Computed values

PBEsol ΔSCF on r2SCAN+rVV10 geometries gives a C atom (in C6H19GaHfN3O2; bonded to 3 H and N; one of 6 alike) of the adsorbed product of the step Ga-O-H* + Hf(NMe2)4 → Ga-O-Hf(NMe2)3* + HNMe2 (earlier: GaMe3 binds at O-H and loses Me as CH4, then H2O replaces the grafted group's Me with OH, releasing CH4 (twice)) on (101) face of alpha-cristobalite SiO2 carrying 4.9 hydroxyls per square nanometre as single silanols (coverage 0.61 × 10¹⁴ cm⁻²) (remark: its lab check passed, but had no case like this; the product may have lower forms) an EB(C 1s) (adsorbate-free surface E_vac = 0, calibrated to one experimental line) of 291.14 eV.